Computed values

PdCu2 (No. 12), external pressure of 2 GPa
functional: r²SCAN
density of states within about 0.2 eV of the Fermi level: 0.308 states/eV per atom

Cd4Bi (No. 164)
functional: r²SCAN
density of states within about 0.2 eV of the Fermi level: 0.373 states/eV per atom

Fe3CoMn2 (P4/mmm), at 5 GPa
functional: r²SCAN
remark: doubtful
density of states within about 0.2 eV of the Fermi level: 0.754 states/eV per atom
spin polarisation near the Fermi level: -9.26 %
largest spin moment on one atom: 2.699 μB

HfScCu (No. 107), cell parameters taken from HfTiCu
functional: PBEsol+SOC
density of states within about 0.2 eV of the Fermi level: 1.259 states/eV per atom
mean Fermi velocity: 2.243 10⁵ m/s